Computed values

densified amorphous SiO2, one NH3 molecule, at one cell's bottleneck, in a ring of 10 Si and 10 O atoms, centred 1.52 Å from the nearest atom of the undisturbed glass, closest contact H to O 1.79 Å, at the transition state | r2SCAN+rVV10 (remark: the glass is a bond-switching model; one of the path's saddles is unconfirmed, so the barrier may be too low; a lower path may be missing) | ω$_{harm}$ of the guest (highest mode, fixed host) 3520 cm-1 | 2nd largest harmonic wavenumber of the guest species with the host immobilized 3480 cm-1 | 3rd largest harmonic wavenumber of the guest species with the host immobilized 3410 cm-1 | 4th highest guest harmonic frequency in the frozen-host approximation 1650 cm-1 | 5th highest guest harmonic frequency in the frozen-host approximation 1610 cm-1 | 6th highest guest harmonic frequency in the frozen-host approximation 1370 cm-1
hybrid organosilica glass (SiCOH) with CH$_{2}$ substituted for one in four bridging oxygens (simulation cell Si$_{32}$C$_{16}$O$_{48}$H$_{32}$), one Ne atom, most stable site in a single supercell, center 2.73 Å from the nearest unperturbed host atom, shortest guest–host distance d(Ne–H) = 2.74 Å, static | r2SCAN+rVV10 (remark: the glass is a bond-switching model) | ω$_{harm}$ of the guest (highest mode, fixed host) 90 cm-1 | 2nd largest harmonic wavenumber of the guest species with the host immobilized 60 cm-1 | 3rd largest harmonic wavenumber of the guest species with the host immobilized 30 cm-1
amorphous organosilicate dielectric (SiCOH) containing one -CH3 group per silicon atom (simulated as Si$_{22}$C$_{22}$O$_{33}$H$_{66}$), one CO molecule, at the TS, bottleneck of one cell, d(center–nearest atom) = 1.5 Å in the unperturbed host, guest–host d$_{min}$ = 2.38 Å for O···H | r2SCAN+rVV10 (remark: the glass is a bond-switching model) | ω$_{harm}$ of the guest (highest mode, fixed host) 2170 cm-1 | 2nd largest harmonic wavenumber of the guest species with the host immobilized 220 cm-1 | 3rd largest harmonic wavenumber of the guest species with the host immobilized 160 cm-1 | 4th highest guest harmonic frequency in the frozen-host approximation 130 cm-1 | 5th highest guest harmonic frequency in the frozen-host approximation 100 cm-1
methylated silica glass (SiCOH) with three Si atoms for every two methyl groups (simulation cell Si$_{27}$C$_{18}$O$_{45}$H$_{54}$), one He atom, most stable site in a single supercell, center 2.35 Å from the nearest unperturbed host atom, shortest guest–host distance d(He–H) = 2.47 Å, static | r2SCAN+rVV10 (remark: the glass is a bond-switching model) | ω$_{harm}$ of the guest (highest mode, fixed host) 140 cm-1 | 2nd largest harmonic wavenumber of the guest species with the host immobilized 100 cm-1 | 3rd largest harmonic wavenumber of the guest species with the host immobilized 60 cm-1
HfSiO$_{4}$ in non-crystalline form, one H2 molecule, most stable site in a single supercell, center 2.69 Å from the nearest unperturbed host atom, shortest guest–host distance d(H–O) = 2.36 Å, static | r2SCAN+rVV10 (remark: a learned potential made the glass) | ω$_{harm}$ of the guest (highest mode, fixed host) 4380 cm-1 | 2nd largest harmonic wavenumber of the guest species with the host immobilized 380 cm-1 | 3rd largest harmonic wavenumber of the guest species with the host immobilized 280 cm-1 | 4th highest guest harmonic frequency in the frozen-host approximation 230 cm-1 | 5th highest guest harmonic frequency in the frozen-host approximation 190 cm-1 | 6th highest guest harmonic frequency in the frozen-host approximation 150 cm-1
amorphous MgSiO3, one H2 molecule, at one cell's bottleneck, in a ring of 3 Mg, 3 Si and 6 O atoms, centred 1.1 Å from the nearest atom of the undisturbed glass, closest contact H to O 1.69 Å, at the transition state | r2SCAN+rVV10 (remark: a learned potential made the glass; bonds of the glass change) | ω$_{harm}$ of the guest (highest mode, fixed host) 3810 cm-1 | 2nd largest harmonic wavenumber of the guest species with the host immobilized 1290 cm-1 | 3rd largest harmonic wavenumber of the guest species with the host immobilized 860 cm-1 | 4th highest guest harmonic frequency in the frozen-host approximation 720 cm-1 | 5th highest guest harmonic frequency in the frozen-host approximation 550 cm-1
P-doped silica glass (PSG, atomic P/Si = 1/8, Si$_{32}$P$_{4}$O$_{74}$ supercell), one CH4 molecule, most stable site in a single supercell, center 2.99 Å from the nearest unperturbed host atom, shortest guest–host distance d(H–O) = 2.53 Å, static | r2SCAN+rVV10 (remark: the glass is a bond-switching model) | 7th highest guest harmonic frequency in the frozen-host approximation 1330 cm-1 | 8th highest guest harmonic frequency in the frozen-host approximation 1320 cm-1 | 9th highest guest harmonic frequency in the frozen-host approximation 1310 cm-1 | 10th highest guest harmonic frequency in the frozen-host approximation 300 cm-1 | 11th highest guest harmonic frequency in the frozen-host approximation 260 cm-1 | 12th highest guest harmonic frequency in the frozen-host approximation 200 cm-1
BPSG oxide with atomic ratios B/Si = 3/14 and P/Si = 2/14 (simulation cell Si$_{28}$B$_{6}$P$_{4}$O$_{75}$), one CH4 molecule, geometry: transition state, site: bottleneck of one cell, ring atoms: 7 Si, 1 B, 3 P, 11 O, center to nearest atom of undisturbed glass: 2.22 Å, closest contact: H–O 2.15 Å | r2SCAN+rVV10 (remark: the glass is a bond-switching model) | 13th highest guest harmonic frequency in the frozen-host approximation 240 cm-1 | 14th highest guest harmonic frequency in the frozen-host approximation 200 cm-1